{"formula": "(111) surface of iridium with 25% of its fcc hollows occupied by oxygen in a 2×2 superstructure", "case": "surface Ir atom (bonded to O and 9 Ir, and to Cr of the adsorbate; 1.2 Å below the adsorbate-free surface's top heavy atom; one of 2 alike) beside reacted Cr(CO)6 (split into C4CrO4 (on Ir), CO2 (with O from the slab, with no bond to the surface) and CO (on Ir)), coverage 0.98 × 10¹⁴ cm⁻²", "xc": "RPBE ΔSCF on r2SCAN+rVV10 geometries", "remark": "its lab check passed, but had no case like this; other products may be lower", "Ir 4f7/2 binding energy (referenced to the Fermi level, calibrated to one measured line) [eV]": 60.58, "Ir 4f7/2 core-level shift with respect to the substrate line [eV]": -0.23}